rVV10 gives ZrPtS4 (P2/m) (-1% uniaxial strain along [001]) an effective mass of electrons of 0.43 m₀.

MS1 predicts that BaCuSn3 (I4mm) has an electronic DOS in a window of about ±0.2 eV centered on the Fermi energy of 0.265 states/eV per atom.

PBEsol predicts that Li3NbS2Se2 (Cmm2) (remark: without LO-TO splitting) has a highest phonon wavenumber at q = 0 (without LO–TO splitting) of 478 cm⁻¹.

r²SCAN gives NiCu2Sn4 (C2/m) a mean atomic volume of 18.9 A^3/atom.

PBEsol gives MgNi2Al (P63/mmc) a lowest optical-branch frequency at the BZ center (negative for an imaginary mode) of 108.7 cm⁻¹.

r2SCAN+rVV10 predicts that Nb2MnPd9 (P4/mmm) has a mean atomic volume of 15.0 A^3/atom.

PBEsol predicts that FeNiSn (F-43m) has a θD^el of 300.5 K.

MS-PBEl gives Hg3Zn2S5 (I-4m2) a mean atomic volume of 23.7 A^3/atom.